First-principles data

| crystal | space group | case | theory | remark | result |
|---|---|---|---|---|---|
| monoclinic ZrO$_2$ | - | (11$\bar{1}$)-oriented surface, O-terminated, with O and O beneath, from the bulk band edges | HSE06 | - | E$_{vac}$ − E$_{VBM}$ 7.83 eV |
| Ag2PtF6 | R-3 | - | r²SCAN+rVV10 | - | overall nucleus-to-nucleus thickness of the 2D sheet 2.04 Å; monolayer strain on release from the crystal 0.5 %; interlayer spacing in the crystal 3.84 Å; min. interlayer contact length 2.75 Å |
| baddeleyite-type TiO$_2$ | - | C$_{O}$, site 4e at 0.05 0.74 0.54 | r²SCAN with HSE06 band edges | - | unpaired electron number in the q = +4 state 0.00; unpaired electron number in the q = +3 state 1; unpaired electron number in the q = +2 state 0.00; unpaired electron number in the q = -2 state 0.00 |
| KTlO | C2/m | (001) surface, ending in Tl over O, from the bulk band edges | r2SCAN | - | E$_{vac}$ − E$_{VBM}$ 4.19 eV |
| Hf$_2$N$_2$S | P$\bar{3}$m1 | N$_{i}$ | r²SCAN with HSE06 band edges | - | emission bandwidth at room temperature for electron capture by a center of charge 0 0.50 eV |
| Ca$_2$Al$_2$SiO$_7$ | P2$_1$ | (10$\bar{1}$)-oriented surface, O-terminated, with AlO beneath | r2SCAN | - | position of filled surface states above the valence band edge 0.88 eV; scalar surface stress ½ Tr f (positive if tensile) 0.3 N/m |
| K$_2$AgAs$_3$Se$_6$ | P2$_1$/c | V$_{Ag}$ | DD-RSH-CAM | further charges may be stable | (0/-) acceptor level above the valence band 0.74 eV; (0/-) acceptor level below the conduction band 1.82 eV |
| CsFe$_3$(SeO$_3$)$_2$F$_6$ | P$\bar{3}$m1 | (10$\bar{1}$2)-oriented surface, F-terminated, with O beneath, from the bulk band edges | r²SCAN+U | - | E$_{vac}$ − E$_{VBM}$ 7.82 eV |